Task: estimate the PET-MAD-S 1.6 (machine-learned potential) result for V_Si⁰ (site 5 of 5) in GeSi5C5Sn (space group Cm, monoclinic) (36-atom host supercell, chemical potentials taken from the elemental phases).
Answer: defect formation energy 0.79 eV

Q: What does MACE-MPA-0 (machine-learned potential) give for V_Li⁰ in lithium sulfide (space group I4/mmm, tetragonal) (in-plane strain: -1% biaxial, plane: (001), cell size: 48 atoms, μ_S at the S-rich limit)?
A: The defect formation energy is 0.12 eV.

Task: estimate the r²SCAN result for a neutral Cr interstitial in ThCr2Si2 (space group I4/mmm) (25-atom cell, from the pure elements) (remark: doubtful: it includes the strain energy of another functional's geometry).
Answer: defect formation energy 5.61 eV

Task: estimate the optB86b-vdW result for S_W⁰ in ordered W0.5Mo0.5SSe (space group P3m1, trigonal) (24-atom host supercell, chemical potentials taken from the elemental phases) (remark: doubtful: it includes the strain energy of another functional's geometry).
Answer: defect formation energy 5.52 eV

Task: estimate the LDA result for a neutral Te vacancy (site 1 of 3) in Bi4Se3Te3 (space group Cm) (30-atom cell, from the pure elements) (remark: doubtful: it includes the strain energy of another functional's geometry).
Answer: defect formation energy 1.65 eV

Task: estimate the SevenNet-l3i5 (machine-learned potential) result for V_N⁰ in zinc blende indium nitride (N-rich limit, 32-atom supercell).
Answer: defect formation energy 1.80 eV

Q: What does MACE-MPA-0 (machine-learned potential) give for a neutral Cu vacancy in Cu2O (space group Pn-3m) (24-atom cell, O-rich)?
A: The defect formation energy is -0.65 eV.

Q: What does PBEsol give for V_O⁰ (next to 4 Li and 1 Ti) in Li8TiO6 (space group P63cm, hexagonal) (30-atom host supercell, chemical potentials taken from the elemental phases)?
A: The defect formation energy is 6.42 eV.

Task: estimate the PBE result for V_Si⁰ (site 3 of 3) in Si6C5Ge (space group P31m, trigonal) (36-atom host supercell, chemical potentials taken from the elemental phases).
Answer: defect formation energy 2.67 eV

Task: estimate the r²SCAN result for S_Si⁰ in zirconium silicon sulfide (space group P4/nmm, tetragonal) (24-atom host supercell, chemical potentials taken from the elemental phases).
Answer: defect formation energy 0.34 eV

Q: What does PET-OMat-S (machine-learned potential) give for V_Si⁰ (site 9 of 11) in GeSi11 (space group Cm, monoclinic) (Ge-rich limit, 36-atom supercell)?
A: The defect formation energy is 3.37 eV.

Q: What does PBE give for O_i⁰ in zircon-type BNbO4 (36-atom host supercell, chemical potentials taken from the elemental phases) (remark: doubtful: it includes the strain energy of another functional's geometry)?
A: The defect formation energy is 3.53 eV.

Q: What does PBE give for a neutral Nb vacancy in BaSrNb2O6 (space group P4/mmm) (30-atom cell, from the pure elements)?
A: The defect formation energy is 2.35 eV.

Q: What does PBE give for V_Fe⁰ (next to 2 Co and 6 Fe) in Fe7Co (space group Im-3m, cubic) (Fe-rich limit, 32-atom supercell)?
A: The defect formation energy is 2.33 eV.

Q: What does PBE give for a neutral H vacancy in CsCl-type CsH (space group Pm-3m) (32-atom cell, H-rich)?
A: The defect formation energy is 0.80 eV.

Q: What does rev-vdW-DF2 give for a neutral C interstitial in WC (space group R3m) (28-atom cell, C-rich)?
A: The defect formation energy is 4.51 eV.